DFT results

Crystal & System & Method & Shortest Nb-Nb bond length in the cluster [Å] & Minimum distance to surface Se atoms [Å] & net atomic charge summed over the cluster, Bader method [e] & Total Hirshfeld spin moment of the cluster [Bohr magnetons] & Cluster adhesion energy referenced to the unrelaxed gas-phase cluster in its supported shape (positive means bound) [eV] \\
\hline
a 3-atom Nb cluster on monolayer WSe2 & lowest flat-lying form & r²SCAN+rVV10 & 2.46 & 2.53 & 1.62 & 0.9 & 3.37 \\